Simulation summary

InGaZnO4 in P2/m, N on O's site next to Sn on In's site, with its cations ordered, on the In site with 6 O neighbours at a mean 2.19 Å and the O site with 1 Ga + 3 In neighbours at a mean 2.15 Å, net spin 1 μB at charge +1 and 0 μB at charge 0
functional: HISS + one-dimensional multiphonon theory with HSE06 coupling
remark: the pair isn't bound at some charges; such values missed their lab check badly, and real capture can be far faster
direct multiphonon-emission cross section for valence-band hole capture at 300 K, q = 0: 2.4e-15 cm²

germanium, Mn in an interstitial position, at the measured lattice, charge +1, spin 2, about C3v symmetry, nucleus: Mn with 10 Ge at 2.46 to 2.89 Å, part of the defect and with the most spin
functional: PBEsol on HSE06 geometries
net unpaired spin inside the atomic Voronoi polyhedron: 3.540 electrons

Zn0.67Mg0.33O in the flat-layer P6_3/mmc-type hexagonal structure (planarity imposed), cation sites 12.5% occupied by Sc and 6.25% vacant for charge neutrality, no applied stress, one SQS realization with cell contents Zn23Mg16Sc6O48
functional: r2SCAN
remark: not checked against measurements
energy relative to the wurtzite-type (B4) structure: -7.4 meV per formula unit

zinc oxide, F-for-O substitution complexed with an Ag-for-Zn substitution, charge 0, atom: Ag with 3 O at 2.23 Å and 1 F at 2.55 Å, part of the defect
functional: PBEsol ΔSCF on r2SCAN geometries
remark: such values missed their lab check, which had only other elements
Ag 3d core-level binding energy shift relative to substitutional Ag on the Zn site in charge state -1: 0.77 eV

a-GaZnO (Ga:Zn = 1:1), Ga atom (bonded to 4 O at 1.81 to 1.91 Å), sample 4, generated by quenching, no defect introduced
functional: r2SCAN
remark: such values missed their lab check; a learned potential made the glass
C_Q (e²qQ/h) of ⁷¹Ga: 18.8 MHz
quadrupolar asymmetry: 0.60

In interstitial near the amorphous Al2O3/amorphous InGa3Zn2O8 interface, 4.9 Å into the amorphous Al2O3 from interface 2, bonded to 5 O at charge +3, bonded to 2 O at charge +1, Fermi level at the VBM of amorphous InGa3Zn2O8, against tetragonal In
functional: HISS
remark: one site in one model; includes a wider rearrangement of the stack; the defect moves or rebonds away from this site; a hybrid's energy for a metal is a doubtful reference; not checked against measurements
formation energy (q = +3): -9.45 eV
formation energy (q = +2): -5.57 eV
formation energy (q = +1): -1.93 eV

polar orthorhombic (Pca21) ZrO2 with Ti on 12.5% of the cation sites, -2% biaxially strained (111) film, disorder represented by a single Zr28Ti4O64 SQS, concerted polarization flip along the tetragonal pathway
functional: r2SCAN
remark: not checked against measurements; the tetragonal structure is distorted
energy barrier to polarisation reversal, ΔEb: 20.0 meV per formula unit
energy of the switched state relative to the initial state, with the dopant sites unchanged: -3.2 meV per formula unit
½ΔP on switching, c-axis component: 53.1 μC cm⁻²

amorphous As2Se3, reaction As-Se + HCl → As-Cl + H-Se of one molecule with one As-Se bond, at one 2.42 Å bond picked for a low transition state, with the attacked As bonded to 3 Se, and the leaving Se to 2 As at an angle of 105° to the bond
functional: r2SCAN on r2SCAN+rVV10 geometries
remark: the same calculation in r2SCAN+rVV10 missed its lab check on reaction energies; a learned potential made the glass; the attacked bond doesn't fully break
E(product) − E(empty glass) − E(free molecule): 0.37 eV

reaction CFCCHC(CF2)O* → CF2CCHCCF* + O* on θ-CuAl2(101)
functional: non-spin-polarized r2SCAN+rVV10//rev-vdW-DF2
remark: the same calculation in rev-vdW-DF2 missed its lab check; these minima needn't be the lowest
Ea,fwd (from the adjacent pre-TS minimum): 0.769 eV
reverse Ea from the product-side minimum next to the TS: 2.127 eV

A-lanthanum oxide, La vacancy complexed with a Hf-for-La substitution, lowest-energy structure taken separately for each charge
functional: HSE06
remark: not checked against measurements
Ω_rel at q = 0: 6.6 Å^3
biaxial strain coefficient of the formation energy, (001) plane, tensile strain positive, charge state q = 0: -105 meV/%
strain sensitivity of the defect formation energy under [100] uniaxial tensile stress, signed minimum over orientations (q = 0): -28 meV/%
dE_f/dε for uniaxial stress ∥ [100] (ε > 0 in tension, q = 0, max. over orientations): -7 meV/%

NH2NH adsorbed on the (10-15) surface of ruthenium precovered with 1.2 dmpd per nm², 1.69 nm² cell, dmpd: 2,4-dimethylpentadienyl
functional: rev-vdW-DF2
remark: this method missed its lab check on clean surfaces; the clean surface was searched harder than the layer; the clean surface's cell may differ in width
shift in adsorption energy vs. the clean surface (positive if weaker): 0.29 eV

Se-doped InN (P63mc, 2.78% of N sites substituted, 8.9×10²⁰ cm⁻³), without spin-orbit coupling, periodic arrangement of neutral dopant atoms, undoped bulk r2SCAN cell dimensions
functional: LAK on r2SCAN geometries
remark: the same calculation in HSE06 missed its lab check
rigid-band blue shift of the absorption edge of the undoped host at the same electron density: 1.673 eV
rigid-band electron optical effective mass of the undoped host at equal carrier density: 0.413 m_e
ħω_p (unscreened, undoped host in the RBA, equal electron density): 1.72 eV

gallium phosphide, Sn-for-P substitution, charge 0, spin 1/2, about C1 symmetry, nucleus: P with 4 Ga at 2.35 to 2.37 Å, 3.84 Å from the atom with the most spin
functional: PBEsol on HSE06 geometries
net unpaired spin inside the atomic Voronoi polyhedron: 0.042 electrons

hydroxylated bixbyite In2O3(111), with 3.4 bridging OH per nm², reaction O-H* + InMe2(dmp) → O-InMe2* + NMe2Pr (first ligand exchange; dmp = 3-dimethylaminopropyl), 1.78 nm² cell
functional: HSE06-D3(BJ)//r2SCAN+rVV10
remark: r2SCAN+rVV10 missed its lab check on barriers; a higher saddle may lie on the way; the path ends above the lowest product, and the step's own rise may be far lower
overall barrier height, largest energy difference between any state and a later, higher one, counting desorption: 0.93 eV

1T-hafnium disulfide, Pt-for-Hf substitution, at the chemical-potential limit giving the lowest formation energy, Δμ(Pt) = -0.74 eV, Δμ(Hf) = -4.82 eV (elemental references)
functional: r2SCAN+rVV10 with HSE06 band edges
remark: not checked against measurements
defect formation energy at the valence band maximum (q = 0): 0.85 eV
defect formation energy at the valence band maximum (q = -1): 2.56 eV
defect formation energy at the valence band maximum (q = -2): 4.38 eV
formation energy (EF = Eg/2): 0.85 eV

Zn adatom on Au(111)
functional: transition-state theory on RPBE with r2SCAN+rVV10's prefactor
remark: the same calculation in r2SCAN+rVV10 missed its lab check on barriers
Γ_hop per path in the easiest direction at 25 °C: 9.4e+10 s⁻¹

Ir atom inserted into amorphous Si2N2O, Fermi level at the middle of the band gap
functional: r2SCAN+rVV10 on r2SCAN geometries
remark: not checked against measurements; a learned potential made the glass; no lower charge was tried; the guest binds to a flaw of the glass in some cells
energetically favored charge state: -1 e

reaction Ru(acac)2(CO)2* → Ru(acac)2(CO)* + CO* on Al-terminated RuAl(100) precovered with 2.5 CH3 per nm², 1.61 nm² cell, acac: acetylacetonate
functional: harmonic transition-state theory on RPBE//rev-vdW-DF2
remark: may be too fast, as any rise to the separated fragments isn't counted
lg(k_fwd/s⁻¹) at 200 °C: 1.6
lg(k_fwd/s⁻¹) at 300 °C: 3.6
lg(k_fwd/s⁻¹) at 400 °C: 4.9

a-InZnO (In:Zn = 2:1), O atom (of a hydroxyl; neighbours Zn at 2.05 Å (which has 4 O), In at 2.21 Å (6 O), Zn at 2.30 Å (5 O); H at 0.996 Å; 1.0 Å from the defect) at interstitial H (charge +1; as a hydroxyl; nearest metals Zn at 2.4 Å, In at 2.7 Å, In at 2.7 Å, Zn at 2.8 Å and In at 2.9 Å)
functional: LAK with a full core hole on r2SCAN geometries
remark: such values missed their lab check; a learned potential made the glass; includes a lasting rearrangement of the glass
change in oxygen K-edge X-ray absorption onset energy from that of the same atom without the defect: 1.72 eV
O K-edge absorption centroid shift relative to the same atom without the defect: 0.76 eV

gaseous Ni(C2H4), name: (ethylene)nickel
functional: G0W0@ωB97X-D3(BJ)//ωB97X-D3(BJ)
remark: not checked against measurements
binding energy of occupied level 1, counted from the highest, with levels of like energy grouped: 6.6 eV
binding energy of occupied level 2, counted from the highest, with levels of like energy grouped: 6.9 eV
binding energy of occupied level 3, counted from the highest, with levels of like energy grouped: 7.2 eV
binding energy of occupied level 4, counted from the highest, with levels of like energy grouped: 7.9 eV
binding energy of occupied level 5, counted from the highest, with levels of like energy grouped: 10.5 eV
binding energy of occupied level 6, counted from the highest, with levels of like energy grouped: 12.6 eV

ordered Ga0.5Al0.5Sb in No. 115, Te-for-Sb substitution, ordered alloy
functional: r2SCAN+rVV10
Bader charge of the Te atom in charge state +1: -1.03 e

NiCl2* → NiCl* + Cl* step on NiSi2(111) with Si termination and 8.7 Cl per nm² preadsorbed, surface cell area 1.15 nm²
functional: harmonic transition-state theory on optB88-vdW//rev-vdW-DF2
remark: the same calculation in rev-vdW-DF2 missed its lab check on clean surfaces' barriers; the surface itself rearranges; the layer rearranges into a higher form than its reference, and a lower one may exist; the saddle has no imaginary mode on a rigid slab
log10 of the backward rate constant in site⁻¹ s⁻¹ at 300 °C and unit coverages: 3.8

tungsten in No. 229, random distribution of V on the W sublattice, mean over directions with stationary atoms, 6.0 defects for every 100 sites of the host lattice
functional: PBEsol + Kubo-Greenwood
remark: the extrapolation to zero broadening is over 20% unsure; may be somewhat high, as the method gives the perfect crystal a resistivity too; spin-orbit coupling, which is left out, would probably raise it
residual resistivity ρ0: 0.87 μΩ·cm
specific residual resistivity of the defects ρ0/c: 0.14 μΩ cm per % of sites

heterobilayer of ZrSSe over ZrSe2, stacked AbC AcB, with atomic planes S, Zr, Se from the bottom up in the upper layer, sites labeled bottom to top, uppercase for anions and lowercase for cations, strained to the same lattice parameter
functional: r2SCAN+rVV10
remark: not checked against measurements
valence band maximum at the Γ point with respect to the top-surface vacuum level: -5.976 eV
share of the VBM partial charge density in layer 1 from the bottom: 99 %
share of the VBM partial charge density in layer 2 from the bottom: 1 %
conduction band edge at M with respect to the vacuum level above the slab: -5.244 eV
layer 1 contribution to the CBM (layers counted from the bottom): 91 %
layer 2 contribution to the CBM (layers counted from the bottom): 9 %

Si52N56H16 supercell representing Si-rich amorphous SiN:H with 13 at% H, reaction Si-H + H2 → Si-H + H2 of one molecule with one Si-H bond, local environment of one 1.48 Å bond selected for low product-state energy: target Si linked to 2 H and 2 N, outgoing H to 1 Si
functional: rev-vdW-DF2 on r2SCAN+rVV10 geometries
remark: barely checked against measurements; the glass is a bond-switching model; other bonds change too; probably about 0.2 eV too low, to judge by coupled cluster on molecules
saddle-point energy (isolated molecule + pristine glass taken as zero): 2.51 eV
energy barrier relative to the most stable pre-reaction complex at the bond: 2.52 eV

metathesis reaction MoO2Cl2 + Ga(CH3)3 → MoO2(CH3)Cl + Ga(CH3)2Cl in the gas phase
functional: transition-state theory with Eckart tunneling on PBE0-D3(BJ)//ωB97X-D3(BJ)
remark: not checked against measurements; overstated, as the saddle lies below the reactants
log10 rate constant (cm3 molecule-1 s-1, 100 °C, high-P limit): -15.4
log10 rate constant (cm3 molecule-1 s-1, 200 °C, high-P limit): -15.4
log10 rate constant (cm3 molecule-1 s-1, 300 °C, high-P limit): -15.3
log10 rate constant (cm3 molecule-1 s-1, 400 °C, high-P limit): -15.2

reaction Co(acac)3* → Co(CH3C(O)CHC(CH2)O)(acac)2* + H* on Si-terminated CoSi2(111) precovered with 6.1 Co per nm², 1.49 nm² cell, acac: acetylacetonate
functional: rev-vdW-DF2
remark: the barrier may be too high, as the path starts above the reactants' lowest state
breaking C-H bond distance at the TS: 2.18 Å
magnitude of the imaginary frequency at the transition state in the rigid-slab approximation: 149 1/cm
q_Bader(ads) at the TS: -1.25 e
zero-point energy correction to the forward activation energy: -0.10 eV

otherwise bare AlN(0001) with a 2x2 array of Al adatoms, neutral Y atom on Al's site, 1.00 nm² supercell
functional: r2SCAN+rVV10
remark: includes a rearrangement of the surface; its k-points omit Γ, so the gap may be too wide
highest occupied level of the slab (with Y in the fifth atomic layer, relative to vacuum): -4.43 eV
lowest unoccupied level of the slab (with Y in the fifth atomic layer, relative to vacuum): -3.01 eV

reaction 2 Mo(C6H6)2(g) + (CH3)3CNH2(g) → Mo2N(s) + 5/2 C6H6(g) + CH3C(CH2)CH3(g) + 3 CH2CCH2(g)
functional: rev-vdW-DF2
remark: this method missed its lab check, putting depositions too far uphill
ΔE_rxn (electronic): 2.03 eV
reaction free energy at 200 °C with each gas at 1 bar: -1.52 eV
reaction free energy at 300 °C with each gas at 1 bar: -2.18 eV
reaction free energy at 400 °C with each gas at 1 bar: -2.84 eV

the aqueous equilibrium [In(C3H4N2)2(H2O)4]³⁺ ⇌ [In(C3H4N2)2(OH)(H2O)3]²⁺ + H⁺, ligand, in any protonation state: pyrazole
functional: PBE0-D3(BJ)/SMD//B3LYP-D4 with no outer waters and a literature proton hydration energy
remark: the same calculation in ωB97M-V/SMD missed its lab check; the method's mean absolute error on like measurements is 4.1 log units
−log₁₀ Ka (T = 25 °C): 1.4

surface reaction H2O2_ads → OOH_ads + H_ads on Ir(111) with 7.8 × 10¹⁴ cm⁻² of preadsorbed CO, surface cell area 1.03 nm²
functional: r2SCAN+rVV10//rev-vdW-DF2
remark: not checked against measurements; the layer rearranges into a higher form than its reference, and a lower one may exist; an adsorbed state may be short-lived
reaction energy relative to isolated adsorbed species, without coadsorbate interactions: 0.09 eV

clean (0001)-oriented β-Si3N4 surface, etch step CHF3(g) → CHF (on 1 N) + 2 F (each on 1 Si), with the surface's Si-N parted, and Si-N and Si-N formed (CHF3 breaking its C-F bond), 1.50 nm² surface cell
functional: transition-state theory on r2SCAN+rVV10
remark: not checked against measurements; the surface is metastable, as it has a lower form
lg(k/s⁻¹) for surmounting the energy barrier from the path's initial geometry at 25 °C: 10.4
lg(k/s⁻¹) for surmounting the energy barrier from the path's initial geometry at 250 °C: 11.5
lg(k/s⁻¹) for surmounting the energy barrier from the path's initial geometry at 600 °C: 12.0